DFT results

- Ba3Cu2Au2 in Imm2: PBE D_calc 7.12 g/cc, energy relative to the most stable decomposition products 38 meV/atom, atomization energy per atom 3.10 eV per atom, total DOS at the Fermi energy 0.68 per eV per atom
- ordered LiBa0.5Ca0.5H3 in I-42m: r2SCAN energy relative to the most stable decomposition products 40 meV/atom
- MgCu4Al8 in I4/mmm, interstitial hydrogen atom (H_i): r2SCAN H binding energy (one added atom) -0.63 eV, excess volume of the cell with one added H atom over the pristine cell 2.4 Å^3, change in the cell's net magnetic moment due to a single hydrogen interstitial 0.00 μB
- Si: the Si(001) surface with 2 F and 1 Si added, structure fdf733: PBEsol total energy change from the initial state -0.05 eV
- Na5InO4 in Pmmn: r2SCAN net magnetization 0.0 μ_B/atom
- 4H polytype of SiC containing 10^19.3 Al dopant atoms/cm³ after growth at 2175 °C in a 10^−1 bar hydrogen ambient with anion share 1: HSE06 defect energies in mass action (remark: hydrogen from H2 or its compound with the anion, whichever gives it the lower chemical potential) log10 p (cm^-3) 18.10, supersaturation Δμ -0.876 eV
- rock-salt ThC in Fm-3m: r2SCAN+rVV10 D_calc 10.60 g/cc, energy relative to the most stable decomposition products -5 meV/atom, atomization energy per atom 7.50 eV per atom, total DOS at the Fermi energy 0.41 per eV per atom; vs observed: density 10.67 g/cm³ (NaCl type, x-ray), cohesive energy 7.35 eV per atom (cubic, atomization energy from thermochemical data at 298 K)
- GaN: the GaN(10−10) surface with 2 O and 1 H added, and 1 N removed, structure dad515: PBEsol total energy change from the initial state 0.10 eV
- KRh2P2 in I4/mmm: PBE D_calc 4.98 g/cc, atomization energy per atom 4.62 eV per atom, total DOS at the Fermi energy 0.30 per eV per atom
- MgAlBO4 in Pnma: r2SCAN D_calc 3.47 g/cc, energy relative to the most stable decomposition products -8 meV/atom, atomization energy per atom 6.28 eV per atom; vs observed: density 3.52 g/cm³ (sinhalite, single crystal, brownish-green natural gem, highest values found)
- K2PtAs2 in Cmcm: HSE06 computed band gap 1.0 eV
- Th2RuPdSb4 in P-4m2, (001) surface plane: PET-MAD MLIP molecular adsorption energy of N2 (MLIP-relaxed structures) -0.38 eV